According to MACE-MPA-0 (machine-learned potential), a neutral O vacancy (next to 1 Sc and 1 Ta) in Ba2ScTaO6 [P4/mmm] (30-atom cell, from the pure elements) has a formation energy of 6.05 eV. According to LDA, a (11-20)-oriented surface of InAlAsSb [P3m1, No. 156] (13.0 Å film) (remark: doubtful: it includes the strain energy of another functional's geometry) has a surface energy γ of 0.63 J/m^2. According to GGA-PBE, Nb2Mo2Se3S3 [Pm, No. 6] has an average volume per atom of 18.7 A^3/atom. At the LDA level, AlSb (aluminium antimonide) (remark: doubtful: it includes the strain energy of another functional's geometry) shows a ΔE_f of -0.14 eV per atom. Experimentally, it has a formation enthalpy of -50.2 kJ/mol. At the PBE+D3(BJ) level, In3GaTeSe3 [P3m1, No. 156] shows an elastic stiffness coefficient c33 of 35.32 GPa, an elastic stiffness coefficient c44 of 10.31 GPa and a Poisson's ratio (Voigt–Reuss–Hill average) of 0.274. According to GGA-PBE, a (010)-oriented surface of Hf4CN [Cmmm, No. 65] (11.3 Å film) has a DOS near E_F (about ±0.2 eV) of 0.706 states/eV per atom. At the optB88-vdW level, the (110) surface of Ta2O5 [Cmmm] (7.4 Å film) shows an ionization potential of 6.93 eV. According to GGA-PBEsol, HfZrTi6Si8 [Cmmm, No. 65] has a theoretical bandgap of 0.00 eV. According to HSE, a (10-10)-oriented surface of hexagonal trilithium phosphide (14.6 Å film) has a theoretical E_g (direct) of 0.912 eV. At the rVV10 level, a two-dimensional (2D) nanosheet of GeYSbTe4 shows a cell parameter a of 4.303 Å and a thickness d from the bottommost to the topmost atom of 11.59 Å. According to PET-OMAD-S (machine-learned potential), a (11-20)-oriented surface of V2CSi [R-3m, No. 166] (7.2 Å film) has a surface energy γ of 2.74 J/m^2. According to r2SCAN+rVV10, MoPI [P6_3mc, No. 186] has an average volume per atom of 21.0 A^3/atom. At the HSE06@PBE level, the (100) surface of R-Nb2O5 [C2/m] (19.4 Å film) shows a theoretical E_g (direct) of 3.957 eV. Experiment gives bulk Nb2O5 (orthorhombic, Pbam) a band gap of 3.5 eV. According to Stillinger-Weber (force field), Zn5HgS6 [Pm, No. 6] has a bulk modulus B of 83 GPa. At the PET-MAD-S 1.6 (machine-learned potential) level, InBP2 [R3m] shows a ΔE_f of 0.05 eV per atom. According to GGA-PBEsol, a sheet of WMoTe2Se2 has a DOS near E_F (about ±0.4 eV) of 0.254 states/eV per atom and a mixing energy relative to isostructural WMoTe4 and WMoSe4 sheets of -42.36 meV per atom. At the r2SCAN+rVV10+SOC level, WNbSeSTe2 [P3m1] (remark: doubtful: it includes the strain energy of another functional's geometry) shows a mixing energy relative to WNbS2Te2 and WNbSe2Te2 in the P3m1 structure of 12.92 meV per atom. At the r²SCAN level, In4Ga2As3P3 [P1, No. 1] shows an average volume per atom of 25.1 A^3/atom. At the LDA level, Ca4Hf3SnO12 [P-1, No. 2] shows an average volume per atom of 12.1 A^3/atom. At the GGA-PBEsol level, a neutral vacancy on the nitrogen sublattice (site 1 of 3) in Zr6CN5 [P-3m1, No. 164] (36-atom cell, from the pure elements) (remark: doubtful) shows a formation energy of 3.22 eV. According to LDA, Sr2HfSnO6 [C2/m, No. 12] has a bulk modulus B of 175 GPa. According to HSE, a two-dimensional (2D) nanosheet of MoTe2 (molybdenum(IV) telluride) has an ionization potential of 5.23 eV. At the GGA-PBE level, Hf3ZrNb4N8 [P-6m2] (remark: doubtful: it includes the strain energy of another functional's geometry) shows a ΔE_f of -1.45 eV per atom. According to GGA-PBE, a (101)-oriented slab of AgAu (about 10 Å thick ({111} on the underlying cubic axes), with Fe for the outermost Ag) has a ⟨d_NN⟩ of 2.783 Å, a thickness d from the bottommost to the topmost atom of 7.201 Å and a substituent–host NN distance in the slab of 2.680 Å.